crystal; space group; functional; result
ZrAgAu; #44; r²SCAN; "nearest-neighbour bond length d(Zr–Ag) 2.89 Å; nearest-neighbour bond length d(Ag–Au) 2.92 Å"
Pt9AuAl2; P4/mmm; r²SCAN; "nearest-neighbour bond length d(Pt–Al) 2.67 Å; minimum Pt–Pt interatomic distance 2.73 Å; nearest-neighbour bond length d(Pt–Au) 2.76 Å"
Ti4SiAsN2; P-6m2; r²SCAN; "nearest-neighbour bond length d(Ti–N) 2.11 Å; nearest-neighbour bond length d(Ti–As) 2.58 Å; nearest-neighbour bond length d(Ti–Si) 2.66 Å"
KZnNpS3; #63; r2SCAN+rVV10; "nearest-neighbour bond length d(Zn–S) 2.29 Å; nearest-neighbour bond length d(Np–S) 2.80 Å; nearest-neighbour bond length d(K–S) 3.21 Å"
C11H8BrN3O; #2; r2SCAN+rVV10; "nearest-neighbour bond length d(H–N) 1.02 Å; nearest-neighbour bond length d(C–H) 1.08 Å; nearest-neighbour bond length d(C–O) 1.23 Å; nearest-neighbour bond length d(C–N) 1.33 Å; minimum C–C interatomic distance 1.38 Å; nearest-neighbour bond length d(C–Br) 1.90 Å"
KSb2O4(PO4); #15; r²SCAN; "nearest-neighbour bond length d(P–O) 1.52 Å; nearest-neighbour bond length d(Sb–O) 1.93 Å; nearest-neighbour bond length d(K–O) 2.80 Å"
Na6HF5; C2/m; r²SCAN; "nearest-neighbour bond length d(Na–F) 2.29 Å; nearest-neighbour bond length d(Na–H) 2.33 Å"
RbLi2CeI6; #146; r2SCAN+U; "nearest-neighbour bond length d(Li–I) 2.96 Å; nearest-neighbour bond length d(Ce–I) 3.16 Å; nearest-neighbour bond length d(Rb–I) 3.53 Å"
Hf5Ge3N; #193; r²SCAN; "nearest-neighbour bond length d(Hf–N) 2.31 Å; nearest-neighbour bond length d(Hf–Ge) 2.77 Å"
ZnPt(CN)6; #225; r²SCAN; "nearest-neighbour bond length d(C–N) 1.15 Å; nearest-neighbour bond length d(Pt–C) 2.01 Å; nearest-neighbour bond length d(Zn–N) 2.12 Å"
Mg12In3Bi; P4/mmm; r²SCAN; "nearest-neighbour bond length d(Mg–In) 3.13 Å; minimum Mg–Mg interatomic distance 3.13 Å; nearest-neighbour bond length d(Mg–Bi) 3.16 Å"
NaLiLa2S4; Imma; r²SCAN; "nearest-neighbour bond length d(La–S) 2.88 Å; nearest-neighbour bond length d(Li–S) 2.93 Å; nearest-neighbour bond length d(Na–S) 2.96 Å"